Computed values

When Pd₅La (space group #191) (-1.5% (0001) biaxial strain) is calculated with PET-MAD-S 1.6 (machine-learned potential), the strain energy is 6.151 meV atom⁻¹ and the half-trace of the in-plane stress tensor (compression negative) is -3.652 GPa.
We ran PBE+D3 on Mg2SiGeN4 (space group Pc) (-0.75% biaxial strain in the (010) plane) and found that its strain energy is 1.201 meV atom⁻¹ and its half-trace of the in-plane stress tensor (compression negative) is -2.252 GPa.
When Ge₂Sb₂Te₅ (space group #8) (-1% (001) biaxial strain) is calculated with SevenNet-l3i5 (machine-learned potential), the strain energy is 1.414 meV atom⁻¹ and the half-trace of the in-plane stress tensor (compression negative) is -0.711 GPa.
When AgK₅Se₃ (space group #189) (+0.75% (0001) biaxial strain) is calculated with PBE+D3(BJ), the strain energy is 0.702 meV atom⁻¹ and the half-trace of the in-plane stress tensor (compression negative) is 0.415 GPa.
When GeSi₂N₄ (space group #74) (-1.6% (001) biaxial strain) is calculated with GFN1-xTB (tight binding), the strain energy is 6.858 meV atom⁻¹ and the half-trace of the in-plane stress tensor (compression negative) is -7.485 GPa.
When Cd3Se2Te (space group P3m1) (+1% biaxial strain in the (0001) plane) is calculated with bond-order (force field), the strain energy is 1.468 meV atom⁻¹ and the half-trace of the in-plane stress tensor (compression negative) is 0.782 GPa.
When Zr₂HfS₆ (space group #164) (-4.5% equibiaxial strain in (0001), other strain components zero) is calculated with LDA, the strain energy is 86.37 meV atom⁻¹ and the half-trace of the in-plane stress tensor (compression negative) is -19.23 GPa.
We ran PBEsol on AlIn2GaAs4 (space group P-42m) (+1.6% uniaxial strain along [001]) and found that its strain energy is 1.191 meV atom⁻¹ and its uniaxial stress (+ tensile, − compressive) is 0.980 GPa.
When NiPd₂PtGe₄ (space group #6) (-0.5% (001) biaxial strain) is calculated with PET-OMat-S (machine-learned potential), the strain energy is 0.411 meV atom⁻¹ and the half-trace of the in-plane stress tensor (compression negative) is -0.844 GPa.
When In₈As₅Sb₃ (space group #6) (-1.5% (100) biaxial strain) is calculated with PBE, the strain energy is 3.976 meV atom⁻¹ and the half-trace of the in-plane stress tensor (compression negative) is -1.321 GPa.
When Ga₆N₅P (space group #8) (+1% (001) biaxial strain) is calculated with GFN1-xTB (tight binding), the strain energy is 1.391 meV atom⁻¹ and the half-trace of the in-plane stress tensor (compression negative) is 1.515 GPa.
We ran r2SCAN on Mg₃SbBi (space group #156) (+0.8% (0001) biaxial strain) and found that its strain energy is 1.103 meV atom⁻¹ and its half-trace of the in-plane stress tensor (compression negative) is 0.802 GPa.